DFT results

* atomic Si on Cu(111): rev-vdW-DF2 (remark: this method missed its lab check) formation energy (reference species: SiH$_4$(g), H$_2$(g)) 0.33 eV